Within HSE06, monoclinic SnTe₂S₆ in C2/m is found to have a calculated direct gap Eg^dir of 1.49 eV, a calculated band gap in the presence of spin-orbit coupling of 1.13 eV and a calculated smallest same-k valence-to-conduction gap with SOC of 1.42 eV. monoclinic Mn₃Cr₃Sb₂O₁₆ in Cm was studied in r2SCAN+U, where its convex hull distance ΔE_hull equals 88 meV atom⁻¹, its density equals 5.13 g cm⁻³ and its DFT+SOC formation energy equals -1.855 eV atom⁻¹. hexagonal intermetallic La₃Pd₂PtIn₃ in P6̄2m was studied in r²SCAN, where its formation energy from the elements equals -0.9 eV atom⁻¹. Within r²SCAN, orthorhombic thulium copper germanide Tm₃Cu₄Ge₄ in Immm is found to have an average Bader volume of Tm of 15.1 Å3, an average Bader volume of Cu of 14.2 Å3 and an average Bader volume of Ge of 20.9 Å3. Within r2SCAN+rVV10, B6H10 in Cmc21 is found to have a hole eff. mass (b direction) of 2.6 mₑ, a mh* along a of 4.0 mₑ and a hole effective mass along the c axis of 5.9 mₑ. Within r2SCAN+rVV10, C18H16O6 in P-1 is found to have a C 2p PDOS per atom integrated over occupied states of 2.6, a VBM-referenced center of mass of the occupied C 2p partial DOS of -5.51 eV, a H 1s PDOS per atom integrated over occupied states of 0.7, a VBM-referenced center of mass of the occupied H 1s partial DOS of -5.67 eV, an O 2p PDOS per atom integrated over occupied states of 4.3 and a VBM-referenced center of mass of the occupied O 2p partial DOS of -4.45 eV. Cs2KSbBr6 in P21/c was studied in r2SCAN+rVV10, where its calculated smallest same-k valence-to-conduction gap with SOC equals 3.06 eV. monoclinic CaLaFeTaO₆ in Pc was studied in r2SCAN+U, where its electron density-of-states effective mass equals 8.8 mₑ, its effective density of states for electrons at T = 300 K equals 6.5e+20 per cm³, its spacing of the two lowest conduction bands in the spin channel of the CBM equals 0.00 eV, its hole effective mass equals 9.5 mₑ, its valence band DOS mass equals 14 mₑ and its effective density of states for holes at T = 300 K equals 1.3e+21 per cm³. monoclinic rubidium lanthanum yttrium telluride Rb₂LaYTe₄ in P2/m was studied in r2SCAN+rVV10, where its convex hull distance ΔE_hull equals 7 meV atom⁻¹, its atomisation energy per atom equals 4.23 eV atom⁻¹, its density equals 4.88 g cm⁻³ and its DFT+SOC formation energy equals -1.688 eV atom⁻¹. rhombohedral copper indium aluminum sulfide CuInAl₄S₈ in R3m was studied in r2SCAN shifted to the HSE06 gap, where its calculated offset of the absorption onset above the band gap equals 0.37 eV, its direct optical absorption onset E_onset at 10 μm⁻¹ equals 4.30 eV, its direct absorption coefficient at 589 nm equals 0.049 per μm and its maximum theoretical PV efficiency for a 0.5-micrometer-thick absorber (direct absorption only) equals 12.9 %. Within r²SCAN, Hf3Cu2Zn3 in P-62m is found to have an imaginary part of the interband dielectric function at 3 eV of 11 and an imaginary part of the interband dielectric function at 5 eV of 9.0. orthorhombic intermetallic LaRh in Cmcm was studied in r²SCAN, where its L* value equals 81, its a* value equals -1, its color parameter b* equals 2 and its chroma in the CIE L*a*b* colour space equals 3. Within r²SCAN, rhombohedral intermetallic YMg₂Pd₄In in R3̄m is found to have an unscreened intraband plasma energy of 5.60 eV, a lowest of the three principal unscreened plasma energies of 5.14 eV, an energy of the lowest-lying plasmon of 11.87 eV, a localised surface plasmon Q factor (−ε1/ε2) for 633 nm light of 0.62, a solar absorptivity of the opaque material of 35 % and a visible light transmittance of a 10 nm film of 37 %. Within r²SCAN, cubic GaMo₄Te₄S₄ in F4̄3m is found to have an on-site magnetic moment m_Mo of 0.18 μ_B. trigonal sodium barium lanthanum hydride NaBaLaH₆ in P3 was studied in HSE06, where its calculated direct gap Eg^dir equals 4.14 eV, its calculated band gap in the presence of spin-orbit coupling equals 3.52 eV and its calculated smallest same-k valence-to-conduction gap with SOC equals 4.03 eV. Within r²SCAN, NbRhIrZn in I-4m2 is found to have a formation energy from the elements of -0.6 eV atom⁻¹.